DFT results

formula, symmetry, method, splitting of the top two valence bands [eV]
KGaI₂ (potassium gallium iodide), "Cm, No. 8", r2SCAN+rVV10, 1.58
AlNbO₄ (aluminum niobium oxide), "Pnc2, No. 30", r2SCAN, 0.30
CsK₂OI, "P4/mmm, No. 123", r2SCAN+rVV10, 0.45
C₂H₁₀O₃S, "P2₁/c, No. 14", r2SCAN+rVV10, 0.00
C₃₅H₃₃NO₄S, "P1, No. 1", r2SCAN+rVV10, 0.16
Cs₂S₂O₆, "P6₃mc, No. 186", r2SCAN, 0.14
BaTiSi2O7, C2, r2SCAN, 0.11
Ba₂TeS, "R3̄m, No. 166", r2SCAN+rVV10, 0.00
K4BaV2S8, Ibam, r2SCAN+rVV10, 0.00
Tl₂CdBr₃F, "Immm, No. 71", r2SCAN+rVV10, 0.20
Rb₂SrCaBr₆ (rubidium strontium calcium bromide), "P2₁/c, No. 14", r2SCAN+rVV10, 0.00
Sr₆ZrO₈ (strontium zirconium oxide), "Fm3̄m, No. 225", r2SCAN, 0.00
KInF4, Pnma, r2SCAN, 0.00
Sr₄GaTaO₈ (strontium gallium tantalum oxide), "Cmmm, No. 65", r2SCAN, 0.05
C₂₈H₂₂Cl₄N₂Pt, "P1̄, No. 2", r2SCAN+rVV10, 0.03
K₂CaAs₂O₇, "P2₁/c, No. 14", r2SCAN, 0.00
Y₂MoO₆ (yttrium molybdenum oxide), "I4₁/acd, No. 142", r2SCAN, 0.00
RbCaTaS₄ (rubidium calcium tantalum sulfide), "P2₁/m, No. 11", r2SCAN+rVV10, 0.04
BaZrSi₂O₇, "C2, No. 5", r2SCAN, 0.02
MgH₂P₂O₆·4H₂O, "P1̄, No. 2", r2SCAN+rVV10, 0.59
Rb₂UO₂I₄, "C2/m, No. 12", r2SCAN+rVV10, 0.22
Na₂CeCu₂Se₄ (sodium cerium copper selenide), "C2/m, No. 12", r2SCAN, 0.38
FrCuS (francium copper sulfide), "Cmcm, No. 63", r2SCAN+rVV10, 0.23
C2H8N8O6Sr, C2/c, r2SCAN+rVV10, 0.00
Li4PbO4, Cmcm, r2SCAN, 0.00
Cd(SH)Cl, "Pmn2₁, No. 31", r2SCAN, 0.40
Rb4Au2IBr, P2/m, r2SCAN+rVV10, 0.17
C₆H₅FN₂O, "P2₁/c, No. 14", r2SCAN+rVV10, 0.00
monoclinic Li2SnO3, C2/c, r2SCAN, 0.00
KTl₂AsCl₆, "R3̄, No. 148", r2SCAN+rVV10, 0.43
La₂OSeF₂, "R3̄m, No. 166", r2SCAN, 0.00
AgCdRhF₆ (silver cadmium rhodium fluoride), "P4₂nm, No. 102", r2SCAN, 0.00